DFT results

formula	space group	system	functional	strain-induced change in total energy [meV/atom]	average in-plane stress (σxx + σyy)/2 (tensile > 0) [GPa]
V3Al2C2N3	R3m	-2% biaxial strain in the (10-10) plane	MACE-MPA-0 (machine-learned potential)	10.01	-9.401